formula	space group	system	method	remark	result
PbTi2SnO6	Amm2	under uniaxial strain of -1.5% in the [100] direction, other dimensions fixed	DFT (PBEsol)	doubtful	reciprocal of the direction-averaged inverse hole effective mass 0.496 m_0
C12Cl8N4O2	C2/m	-	rVV10	-	reciprocal of the direction-averaged inverse hole effective mass 1.891 m_0
C14H4Te12	P21	-	mTASK	-	reciprocal of the direction-averaged inverse hole effective mass 0.877 m_0
Au2BiScSe4	Amm2	-	mBEEF	-	reciprocal of the direction-averaged inverse hole effective mass 0.744 m_0; median photon energy hν for optical transitions 2.861 eV
LuSeO3F	P-1	-	r2SCAN meta-GGA	-	reciprocal of the direction-averaged inverse hole effective mass 2.013 m_0
Sn5SiN8	R-3m	on the lattice of Sn5GeN8	GLLB-SC	-	reciprocal of the direction-averaged inverse hole effective mass 0.949 m_0
ordered Mg0.2Zn0.8S0.2Te0.8	I-4m2	+1.5% uniaxial strain parallel to [110]	DFT-LDA	-	reciprocal of the direction-averaged inverse hole effective mass 0.241 m_0
Sr2V2O7	Cmcm	in the Sr2Ta2O7 lattice	r2SCAN meta-GGA	doubtful	reciprocal of the direction-averaged inverse hole effective mass 2.695 m_0
Cs2GeI4	I4/mmm	-	r2SCAN meta-GGA	-	reciprocal of the direction-averaged inverse hole effective mass 0.139 m_0; VRH shear modulus G 6.22 GPa; E_VRH 16.22 GPa; elastic stiffness constant C11 32.68 GPa; elastic stiffness constant C12 5.26 GPa
ordered Mg0.5Zn0.5S	Pmc2_1	-2.4% uniaxial strain parallel to [010]	r2SCAN meta-GGA	-	reciprocal of the direction-averaged inverse hole effective mass 0.685 m_0; E(ε) − E(0) 2.699 meV/atom; uniaxial stress σ (positive in tension) -1.674 GPa
YLuH2O2S2	Pm	+2.4% biaxial strain parallel to (001)	r2SCAN meta-GGA	-	reciprocal of the direction-averaged inverse hole effective mass 1.125 m_0; median photon energy hν for optical transitions 7.159 eV; E(ε) − E(0) 7.335 meV/atom; ⟨σ∥⟩ (tension positive) 3.360 GPa
vacancy-ordered double perovskite Rb2SeBr6	Fm-3m	+2.4% uniaxial strain parallel to [111]	TASK	-	reciprocal of the direction-averaged inverse hole effective mass 2.289 m_0